Within DFT-r2SCAN, the O-S pair (interstitial O and S on Mo's site) in Mo (Im-3m) (108-site supercell) is found to have a d(O–S) in the lowest-energy structure found of 2.39 angstrom.